Simulation summary

[harmonic transition-state theory on RPBE//rev-vdW-DF2] bond-breaking step O3* → O2* + O* on oxygen-precovered rhodium (111), 6.0 O nm⁻², slab cell with a surface area of 1.01 nm²: log10 of the backward rate constant in site⁻¹ s⁻¹ at 300 °C and unit coverages = -2.5, base-10 logarithm of the reaction probability per incident gas molecule at 300 °C, if not blocked by the layer = 0.0
[r²SCAN+rVV10] hydroxylated α-cristobalite SiO2(101) with 4.9 single silanols per nm², reaction O-AlMe(OiPr)* + H → O-AlMe* + iPrOH (ligand's removal by a hydrogen atom; following O-H* + AlMe2(OiPr) → O-AlMe(OiPr)* + CH4; the grafted Al is bonded to one O and one OH of the surface), in-plane supercell area 1.63 nm² (remark: not checked against measurements): Ea (relative to the adsorbed state) = 0.86 eV, ΔE‡ measured from the infinitely separated reactants = 0.77 eV, reverse reaction barrier relative to the adsorbed product state = 0.46 eV, maximum uphill energy along the full pathway through desorption, from any state to any later one = 1.08 eV
[DFT-HSE06] hafnon (hafnium orthosilicate), Mn_{Hf} defect, global-minimum configuration found for each charge state (remark: the supercell may bias an open shell's anisotropy; not checked against measurements): lowest principal value of the force dipole tensor at defect charge q = 0 (positive when it dilates the crystal) = -11.6 eV, P2 (q = 0), elastic dipole tensor eigenvalue with P1 ≤ P2 ≤ P3 (positive for expansion) = -11.2 eV, maximum eigenvalue of the elastic dipole tensor Pij for q = 0 (positive = expansive) = 0.7 eV
[PBE0-D3(BJ)//ωB97X-D3(BJ)] dissociation of SiH2ClI into SiH2Cl and I in the gas phase (remark: not checked against measurements): BDE(0 K) = 3.14 eV